r2SCAN+rVV10 run on Pt3S2Se2Te2 (Cm, no. 8), Va(Se) (q = 0) defect (site 2 of 2), 36-atom host supercell finished: DOS near E_F (about ±0.4 eV) = 0.283 states/eV per atom